Calculated properties

crystal; symmetry; case; method; remark; work function [eV]
gadolinium cobalt boride (GdCo₂B₂); -; (101)-cut slab, ~10 Å thick, outermost Co replaced by Fe; r²SCAN; -; 4.79
MnFe₃Ni intermetallic; I4mm; (110) slab, t_film = 5.9 Å; HSE06; doubtful; 4.77
VCr₇ intermetallic; I4/mmm; (100) slab, t_film = 6.0 Å; r2SCAN+rVV10; -; 5.04
FeCo₅Ni₂ intermetallic; I4/mmm; (100) slab, t_film = 3.5 Å; HSE06; doubtful: the cells may be in different spin or electronic states, so their differences needn't come from the stated change; 4.03
PdNi2Sn4; C2/m; (001) surface, 10.1 Å film; SG4; -; 4.20
HfTa5Mo4; P4/mmm; (110) surface, 4.5 Å film; r²SCAN; -; 4.46
BaPtAuBi2; -; (100) film, about 10 Å thick (on the ordered crystal's own axes); GGA-PBEsol; -; 3.66
MoIr intermetallic; P4/mmm; (110) slab, t_film = 9.7 Å; SCAN+rVV10; -; 4.79
Hf2AlC MAX phase; P63/mmc; (10-10) surface, 5.6 Å film; r2SCAN+D3(BJ); -; 4.31
samarium copper oxide (SmCuO₂); R-3m; (11-20) slab, t_film = 3.6 Å; GGA-PBEsol; -; 3.84
Pd₃Ag₄ intermetallic; Immm; (100) slab, t_film = 7.0 Å; r2SCAN+D3(BJ)-ATM; -; 4.47
CaMg₅Pt₆ intermetallic; Cmmm; (010) slab, t_film = 12.7 Å; GGA-PBEsol; -; 4.06
LaZrPd₂ intermetallic; P4/mmm; (110) slab, t_film = 7.1 Å; HSE06; -; 2.99
Ti₂MoAl intermetallic; P4/mmm; (110) slab, t_film = 6.8 Å; rev-vdW-DF2; -; 4.71
TiIrAu intermetallic; -; (100)-cut slab, slab thickness of about 13 Å, indexed in the ordered cell, Au atoms nearest the surface replaced with Cu; HSE06; -; 4.49
Nb₂Pd intermetallic; Fmmm; (100) slab, t_film = 9.0 Å; GGA-PBEsol; -; 3.97
zirconium titanium carbide (ZrTiC); C2/m; (110) slab, t_film = 12.2 Å; r²SCAN; -; 3.03
BaCa6; R-3; (10-10) surface, 4.7 Å film; GGA-PBEsol; -; 2.69
Ti2Co2Pd; P4/mbm; (100) surface, 13.5 Å film; r2SCAN+rVV10; -; 4.06
scandium selenide (Sc₂Se); Pnma; (100) slab, t_film = 10.8 Å; LDA; -; 3.70
YbZnPb; P63mc; (10-10) surface, 16.3 Å film; GGA-PBEsol; -; 4.33
Sr₂AgAl intermetallic; P2₁/m; (010) slab, t_film = 7.0 Å; vdW-DF3-opt2; -; 3.02
rhodium boride (Rh₂B); Pnma; (010) slab, t_film = 7.5 Å; r2SCAN+D3(BJ); -; 4.89
TiPt7; I4/mmm; (100) surface, 5.8 Å film; r²SCAN; -; 5.37